DFT results

compound	space group	case	theory	calculated direct band gap [eV]	measured
RuWO5	Amm2	(110) face, slab thickness = 5.4 Å	HSE06	1.258	-
hexagonal diamond Si	P63/mmc	(10-11) surface, 7.3 Å film, hydrogen-capped	PBEsol	1.301	bulk Si (Fd-3m): smallest direct gap 3.3 eV (298 K)